Calculated properties

| compound | symmetry | system | experimental value | method | result |
|---|---|---|---|---|---|
| Ba2La2Co4O11 | Pmmm | - | - | r2SCAN+U | crystallographic density Dx 6.60 g cm⁻³; energy above the convex hull of competing phases 7 meV/atom |
| CsSiO2(OH) | Cc | - | - | r2SCAN+rVV10 | crystallographic density Dx 3.87 g cm⁻³; energy above the convex hull of competing phases -20 meV/atom; cohesion energy 5.13 eV/atom |
| Fe(OH)₃·H₂O | Cc, monoclinic | - | - | r2SCAN+U+rVV10 | crystallographic density Dx 2.81 g cm⁻³; energy above the convex hull of competing phases 46 meV/atom |
| AlF₂HO | C2, monoclinic | - | - | DFT-r2SCAN | crystallographic density Dx 3.03 g cm⁻³; cohesion energy 5.03 eV/atom |
| Mn5Si3-type Si₃Y₅ | - | - | density = 4.46 g/cm³ (Mn5Si3 type) | DFT-PBE | crystallographic density Dx 4.45 g cm⁻³; energy above the convex hull of competing phases -43 meV/atom; cohesion energy 5.06 eV/atom; DOS at the Fermi level 0.58 per eV per atom |
| cesium magnesium palladium fluoride (CsMgPdF₅) | Imma, orthorhombic | - | - | r2SCAN+rVV10 | crystallographic density Dx 4.74 g cm⁻³; energy above the convex hull of competing phases 19 meV/atom; cohesion energy 4.23 eV/atom |
| K₄S₈SbSc₃ | C2/m, monoclinic | - | - | r2SCAN+rVV10 | crystallographic density Dx 2.97 g cm⁻³; energy above the convex hull of competing phases 15 meV/atom; cohesion energy 4.48 eV/atom |
| europium thiosilicate | P2₁/m, monoclinic | - | density = 4.563 g/cm³ (monoclinic, 100 K, calculated from X-ray cell) | DFT-PBE | crystallographic density Dx 4.57 g cm⁻³; energy above the convex hull of competing phases 0 meV/atom; cohesion energy 4.49 eV/atom; DOS at the Fermi level 0.06 per eV per atom |
| H₂N₂V | P3̄m1, trigonal | - | - | DFT-r2SCAN | crystallographic density Dx 3.36 g cm⁻³; energy above the convex hull of competing phases 156 meV/atom; cohesion energy 4.35 eV/atom |
| barium molybdenum sulfide (Ba₄Mo₉S₂₂) | P1̄, triclinic | - | - | DFT-r2SCAN | crystallographic density Dx 4.53 g cm⁻³; energy above the convex hull of competing phases 48 meV/atom; cohesion energy 4.80 eV/atom |
| Cs2KOsO6 | Imm2 | - | - | DFT-r2SCAN | crystallographic density Dx 5.28 g cm⁻³; cohesion energy 4.17 eV/atom |
| Hg2As2O3 | I213 | - | - | r2SCAN+rVV10 | crystallographic density Dx 6.69 g cm⁻³; energy above the convex hull of competing phases 122 meV/atom; cohesion energy 3.11 eV/atom; DOS at the Fermi level 0.01 per eV per atom |
| ordered Rb₀.₅K₀.₅BiO₂ | C2, monoclinic | - | - | DFT-r2SCAN | crystallographic density Dx 6.20 g cm⁻³; cohesion energy 3.66 eV/atom |
| HfTiO2 | P-6 | - | - | DFT-r2SCAN | crystallographic density Dx 9.34 g cm⁻³; energy above the convex hull of competing phases 135 meV/atom; cohesion energy 6.95 eV/atom; DOS at the Fermi level 0.03 per eV per atom |
| Hg₄I₂Te | Fmm2, orthorhombic | - | - | rev-vdW-DF2 | crystallographic density Dx 8.13 g cm⁻³ |
| copper metaphosphate | C2/c, monoclinic | - | - | DFT-PBEsol | crystallographic density Dx 3.29 g cm⁻³ |
| potassium cobalt palladium fluoride (K₂CoPdF₆) | P4/mmm, tetragonal | - | - | r2SCAN+U | crystallographic density Dx 4.10 g cm⁻³; energy above the convex hull of competing phases 9 meV/atom |
| Cs-Mg-Sn compound Cs₂MgSn | Cmcm, orthorhombic | spin-unpolarized | - | DFT-r2SCAN | crystallographic density Dx 3.53 g cm⁻³; cohesion energy 1.83 eV/atom |
| ClGaTe | Pnnm, orthorhombic | - | ClGaTe (phase not stated): density = 4.17 g/cm³ | DFT-PBE | crystallographic density Dx 3.89 g cm⁻³; energy above the convex hull of competing phases -41 meV/atom; cohesion energy 2.90 eV/atom |
| KMnO2 | Pmc21 | - | - | DFT-r2SCAN | crystallographic density Dx 3.73 g cm⁻³; energy above the convex hull of competing phases 24 meV/atom; cohesion energy 4.42 eV/atom |
| Mn-Pt compound Mn₃Pt₅ | Im3̄m, cubic | - | - | DFT-r2SCAN | crystallographic density Dx 15.88 g cm⁻³; cohesion energy 5.34 eV/atom; DOS at the Fermi level 0.408 per eV per atom |
| sodium mercury sulfide (Na₂HgS₂) | I4/mmm, tetragonal | - | - | r2SCAN+rVV10 | crystallographic density Dx 4.08 g cm⁻³; energy above the convex hull of competing phases 25 meV/atom; cohesion energy 2.73 eV/atom |
| aluminum selenide | Cc, monoclinic | - | density = 3.91 g/cm³ (monoclinic); Al2Se3 (phase not stated): cohesive energy = 3.93 eV per atom (heats of formation) | r2SCAN+rVV10 | crystallographic density Dx 3.89 g cm⁻³; cohesion energy 4.11 eV/atom |
| cesium yttrium mercury selenide (CsYHgSe₃) | Cmcm, orthorhombic | - | density = 5.954 g/cm³ (orthorhombic, single crystal, 153 K, calculated from X-ray cell) | r2SCAN+rVV10 | crystallographic density Dx 5.91 g cm⁻³; energy above the convex hull of competing phases -12 meV/atom; cohesion energy 3.79 eV/atom |